First-principles data

At the r2SCAN meta-GGA level, Sc6MgIn in Fm-3m (remark: the magnetic order is undecided) shows a magnetization M of 0.00 μB per atom.
According to r2SCAN meta-GGA, cubic Bi5Sc3O12 in I-43m has a magnetization M of 0.00 μB per atom.